First-principles data

r2SCAN meta-GGA gives monoclinic (P21/c) Hf0.5Zr0.5O2 with Y on 3.12% of the cation sites and F on 1.56% of the anion sites (stress-free, one quasi-random Zr16Hf15YO63F cell) an ε_r^S (static, mean) of 18.7, a lowest principal static dielectric constant at constant strain of 15.5, a second-largest principal static permittivity at constant strain of 19.5 and a greatest principal value of the static relative permittivity tensor at zero strain change of 21.1. PBE0-D3(BJ)/SMD//B3LYP-D4 predicts that the wet-etch step in which aqueous F⁻ together with NH4⁺ breaks the Si-O bond of Si(OH)F2-OSi(OH)3 (cluster model for SiO2) (3 further explicit waters, etchant at 1 mol/L, its parts already together, associative path) (remark: this method missed its lab check) has a Gibbs free energy barrier at 25 °C (largest rise from the reactants or any preceding minimum) of 65.8 kJ mol⁻¹ and a log10 of the per-bond transition state theory rate in s⁻¹ at 25 °C with 1 M preformed etchant complex of 1.3. optB86b-vdW gives the intermediate state of parallel-stacked bilayer GaSe midway between the AbbA BccB and AbbA CaaC configurations (at -4% biaxial strain, sites lettered from the bottom, anions in capitals) (remark: not checked against measurements; sensitive to the choice of valence shells) an energy difference ΔE from the AbbA BccB stacking order of 11.66 meV per unit cell and an interlayer distance between facing atomic planes of 3.383 angstrom. optB88-vdW on rev-vdW-DF2 geometries predicts that an ordered monolayer of the amine C6H7N (R-NH2 → RNH2*, R = phenyl) on bare monoclinic ZrO2(001) (3.73 molecules per nm², 1 per cell) (remark: not checked against measurements; the surface may rebuild to a lower form) has a reaction energy per molecule relative to the uncoated surface and gas-phase molecules (negative = favorable) of -1.76 eV. HSE06-D3(BJ)//r2SCAN+rVV10 gives the etch step H(g) → H (on the site's neighbour Ge), with the surface's Ge-Ge parted (the first reaction of H• near the Ge-Ge back bond of (*Ge)(*Si)GeH2; once the site has reacted with 1 H2) on dimerized Si0.5Ge0.5(100)-(2×1) with all dimer atoms singly capped by hydrogen (near the site: one Ge that starts bonded to Si at 2.39, Ge at 2.43, Ge at 2.44 and Ge at 2.45 Å, 1.22 nm² cell) (remark: not checked against measurements; one random arrangement of the alloy) a product energy relative to the separated reactants of -0.77 eV. HSE06 hybrid DFT predicts that Re_In in zincblende InP (F-43m) (net spin 2 μB at charge +2 and 1 μB at charge +1) (remark: such values missed their lab check) has a structural relaxation energy of the q = +2 state from the atomic positions of the q = +1 state of 0.11 eV, a Huang–Rhys factor on the q = +2 potential energy surface, starting from the q = +1 structure of 5.3, an effective vibrational quantum ħΩ at charge +2 along the generalized coordinate Q between charge states +2 and +1 of 17 meV, a structural relaxation energy of the q = +1 state from the atomic positions of the q = +2 state of 0.11 eV, a Huang–Rhys factor on the q = +1 potential energy surface, starting from the q = +2 structure of 5.3 and an effective vibrational quantum ħΩ at charge +1 along the generalized coordinate Q between charge states +2 and +1 of 18 meV. r2SCAN molecular dynamics gives the recoil ejection of H from the surface of initially clean Ge(100)-p(2×2) (asymmetric dimers) with 0.8 HF/nm² added (kick along the outward normal to the H atom, which has 1 H-Ge bond to the surface and lies 0.14 Å below the highest atom, 1.28 nm² cell at 0 K, one trajectory after a recoil of 3.259 eV) a displacement of H along the outward surface normal after 2.29 fs of 0.53 angstrom, a displacement of H along the outward surface normal after 5.35 fs of 1.05 angstrom, a displacement of H along the outward surface normal after 9.99 fs of 1.56 angstrom and a displacement of H along the outward surface normal after 16.61 fs of 2.07 angstrom. r2SCAN meta-GGA gives a C_O-H_i pair in beta-Ga2O3 (on the O site with 3 Ga neighbours at a mean 1.91 Å, net spin 0 μB at charge +3 and 1 μB at charge +2, in a metastable form at charge +3) (remark: it has rearranged away from the named sites; one charge is never the lowest (negative U); one vibration describes it poorly; from an extrapolated curve; such barriers missed their lab check, and real ones can be far lower) a ΔE_b for e⁻ capture (Marcus), initial charge state +3 of 0.15 eV. rev-vdW-DF2//r2SCAN+rVV10 predicts that the reaction GaBr* + F* + HBr(g) → GaBr2* + HF(g) at a top Ga atom (originally bonded to 6 F) on six-coordinated surface site of GaF3(01-12) (2.01 nm² cell) (remark: not checked against measurements; a state may be metastable) has an energy change on ligand uptake of -0.04 eV. HSE06 hybrid DFT predicts that a Lu_Hf-Nb_Hf pair in baddeleyite-type HfO2 (charge -1, spin 1/2, about C1 symmetry, nucleus: Hf with 7 O at 2.01 to 2.27 Å, 3.4 Å from the atom with the most spin) (remark: hardly checked against measurements for such a metal; the isotropic part lacks core polarization) has a hafnium-177 hyperfine interaction tensor eigenvalue closest to zero of 5.26 MHz, a ¹⁷⁷Hf principal hyperfine coupling constant (middle by magnitude) of 5.97 MHz and a principal component of A(¹⁷⁷Hf) with the largest absolute value of 7.16 MHz. r2SCAN meta-GGA gives an O atom (bonded to 3 In and 1 Ga; 3.24 Å from the defect) at an O vacancy holding one H (charge -1; as H on metal; the missing O was bonded to 2 In and 2 Ga; nearest metals Ga at 1.9 Å, In at 2.1 Å, In at 2.2 Å, Ga at 2.3 Å and Ga at 3.6 Å) in amorphous In-Ga mixed oxide with a molar In-to-Ga ratio of 1:1 (remark: not checked against measurements; a learned potential made the glass; metals trap two of the electrons, and in HSE06 such forms are almost never as stable as charge +1; without the cell's charged background, about 0.2 eV higher per unit of positive charge; with the core hole its sign may differ) an initial-state O 1s core-level shift (CLS) from the mean O binding energy in the defect-free film of -0.03 eV and a ΔE_B(O 1s, initial state) with respect to the same site in the defect-free cell of 0.10 eV. r2SCAN meta-GGA predicts that an O atom (bonded to 3 In and 1 Zn; 2.90 Å from the defect) at an O vacancy (charge 0; the missing O was bonded to 3 In; nearest metals In at 1.9 Å, In at 2.0 Å, In at 2.5 Å, Zn at 3.0 Å and Zn at 3.1 Å) in amorphous In-Zn mixed oxide with a molar In-to-Zn ratio of 2:1 (remark: not checked against measurements; a learned potential made the glass; with the core hole its sign may differ) has an initial-state O 1s core-level shift (CLS) from the mean O binding energy in the defect-free film of 0.71 eV and a ΔE_B(O 1s, initial state) with respect to the same site in the defect-free cell of 0.10 eV. r2SCAN meta-GGA predicts that a freestanding 3.95-nm-thick (110)-oriented thin film of OsSi (Pm-3m) (19 atomic layers) has a relaxed interlayer distance between layers 1 and 2 from the top of 2.067 angstrom, a relaxed interlayer distance between layers 2 and 3 from the top of 2.077 angstrom and a relaxed interlayer distance between layers 3 and 4 from the top of 2.078 angstrom. rev-vdW-DF2 predicts that solid Fe(C16H21N) (C16H21N has SMILES CCCCN(Cc1ccc[cH-]1)C[c-]1cccc1) (molecular crystal, space group P21/c, 4 formula units per primitive cell) (remark: this method missed its lab check on differences between like compounds; this functional's sublimation energies depend on the pseudopotentials) has a sublimation energy excluding zero-point and thermal contributions of 114.1 kJ mol⁻¹, an enthalpy of sublimation at 298 K, estimated as the static sublimation energy minus 2RT of 109.2 kJ mol⁻¹, a cohesive energy of the crystal relative to unrelaxed molecules of 119.5 kJ mol⁻¹ and an intramolecular energy change on going from the crystal conformation to the relaxed gas-phase conformation of -5.4 kJ mol⁻¹. ωB97M-V//PBE0-D3(BJ) predicts that the gas-phase reaction AlCp3 → AlCp2 + Cp (remark: not checked against measurements) has a G(products) − G(reactants) at 700 K and 1 bar of 126 kJ mol⁻¹. r2SCAN meta-GGA predicts that a Zn atom (bonded to 4 O; 3.92 Å from the defect) at interstitial H (charge -1; as H on metal; nearest metals In at 1.9 Å, Ga at 1.9 Å, Zn at 2.0 Å, Ga at 3.1 Å and Ga at 3.3 Å) in amorphous In-Ga-Zn oxide (In:Ga:Zn = 1:3:2) (remark: such values missed their lab check; a learned potential made the glass; usually not the lowest form at this charge) has a nuclear quadrupole coupling constant C_Q of ⁶⁷Zn of 25.4 MHz and an asymmetry parameter of the nuclear quadrupole interaction of 0.25.